{"compound": "SnGeSeTe", "space_group": "Pmn21", "system": "-1% uniaxial strain along [001]", "method": "rev-vdW-DF2", "longest Sn–neighbour distance in the first coordination sphere [Å]": 2.866, "mean transverse strain ε_trans [%]": 0.348}
{"compound": "SnGeSiN4", "space_group": "P21/m", "system": "-2% biaxial strain in the (001) plane", "method": "DFT-LDA", "longest Sn–neighbour distance in the first coordination sphere [Å]": 2.023, "strain component in the direction normal to (001) [%]": 1.746}
{"compound": "beta-stannous selenide", "space_group": "Cmcm", "system": "+0.8% isotropic strain within the (010) plane", "method": "rev-vdW-DF2", "longest Sn–neighbour distance in the first coordination sphere [Å]": 3.047, "strain component in the direction normal to (010) [%]": -0.184}
{"compound": "SrPbSn2O6", "space_group": "Amm2", "method": "GGA-PBE", "longest Sn–neighbour distance in the first coordination sphere [Å]": 2.112}
{"compound": "CsSnClI2", "space_group": "Pmmm", "method": "GGA-PBEsol", "longest Sn–neighbour distance in the first coordination sphere [Å]": 2.717}
{"compound": "SnTiMoTe6", "space_group": "Cm", "system": "-1% biaxial strain in the (001) plane", "method": "rev-vdW-DF2", "longest Sn–neighbour distance in the first coordination sphere [Å]": 3.026, "strain component in the direction normal to (001) [%]": 0.418}
{"compound": "NiSn", "space_group": "Pnma", "method": "GGA-PBEsol", "longest Sn–neighbour distance in the first coordination sphere [Å]": 2.683}
{"compound": "SnGeO4", "space_group": "Pmn21", "method": "GGA-PBEsol", "longest Sn–neighbour distance in the first coordination sphere [Å]": 2.079}
{"compound": "SnSiO4", "space_group": "C2", "system": "+1% uniaxial strain along [001]", "method": "GGA-PBEsol", "longest Sn–neighbour distance in the first coordination sphere [Å]": 1.945, "mean transverse strain ε_trans [%]": -0.155}
{"compound": "HfSn3S8", "space_group": "P2/m", "system": "-0.5% isotropic strain within the (001) plane", "method": "PBE+D3(BJ)", "longest Sn–neighbour distance in the first coordination sphere [Å]": 2.618, "strain component in the direction normal to (001) [%]": 0.347}
{"compound": "SnAl2", "space_group": "Immm", "system": "at 3 GPa", "method": "GGA-PBE", "longest Sn–neighbour distance in the first coordination sphere [Å]": 3.166, "volumetric change [%]": -4.757}
{"compound": "AgCu4NiSn2", "space_group": "Pm", "system": "+1.6% isotropic strain within the (010) plane", "method": "r2SCAN meta-GGA", "longest Sn–neighbour distance in the first coordination sphere [Å]": 3.068, "strain component in the direction normal to (010) [%]": -1.557}